## Cd2STe in P3m1, biaxially strained by +2% in the (0001) plane
GGA-PBEsol results
length of lattice vector a: 4.433 Å
unit-cell edge length c: 7.020 Å
ρ_calc: 5.343 g cm⁻³
average nearest-neighbour interatomic distance: 2.613 Å
shortest Te–neighbor distance in the first coordination shell: 2.770 Å
longest Te bond length in the first coordination shell: 2.819 Å